Computed values

## Ni2Al3 in P-3m1, Li migration by the vacancy mechanism, on Ni's site, paired with a vacancy of Ni
r2SCAN results
Li magnetic moment at the saddle point: 0 μ_B
transition-state relaxation volume: 5.5 Å³
shortest Li–Al separation in the transition-state geometry: 2.42 Å
shortest Li–Ni separation in the transition-state geometry: 2.65 Å